According to r2SCAN meta-GGA, Ba2CoReO6 [Fm-3m] has a density of 7.79 g/cm^3 and a cohesive energy Ec of 5.68 eV per atom.